Computed values

Sr2Mg in I4/mmm by r²SCAN -> lightness (L*) 82, colour parameter a* 1, b* (CIELAB color) 12, CIELAB chroma C* 12
Au5Al in C2/m by r²SCAN -> lightness (L*) 87, colour parameter a* 1, b* (CIELAB color) 15, CIELAB chroma C* 15